| compound | case | theory | remark | result |
|---|---|---|---|---|
| Ru(0001), with a quarter layer of O in hcp hollows (2×2) | surface Ru atom (bonded to H and 9 Ru; 1.2 Å below the adsorbate-free surface's top heavy atom; one of 3 alike) beside intact adsorbed AlEt3, coverage 0.99 per nm² | r2SCAN ΔSCF on r2SCAN+rVV10 geometries | its lab check passed, but had no case like this | BE(Ru 3d5/2) relative to the Fermi edge with single-line experimental calibration 279.58 eV; Ru 3d5/2 core-level shift with respect to the substrate line -0.42 eV; initial-state contribution to the substrate-referenced ruthenium 3d5/2 binding-energy shift -0.39 eV; core-hole screening contribution to the Ru 3d5/2 BE shift relative to the substrate signal -0.03 eV |
| bare RuAl (110) substrate | surface Ru atom (bonded to 6 Al and 4 Ru, and to O and C of the adsorbate; 0.1 Å above the adsorbate-free surface's top heavy atom; one of 3 alike) beside intact adsorbed tricarbonyl(1,3-cyclohexadiene)ruthenium, coverage = 1.00/nm2 | PBEsol ΔSCF on r2SCAN+rVV10 geometries | its lab check passed, but had no case like this; its calibration, in a metal, may not carry over | BE(Ru 3d5/2) relative to the Fermi edge with single-line experimental calibration 278.95 eV |